| formula | symmetry | system | theory | result |
|---|---|---|---|---|
| monoclinic FeCoB2 | P21/m, no. 11 | ε = +4.5% along [001], all other strain components zero | GGA-PBE | N(E) within ~0.2 eV of EF 0.654 states/eV per atom; spin polarisation near the Fermi level -65.88 %; maximum local spin moment 1.190 μ_B |
| alpha-NiS | - | - | GGA-PBEsol | N(E) within ~0.2 eV of EF 0.612 states/eV per atom; average Fermi velocity 3.641 10⁵ m/s |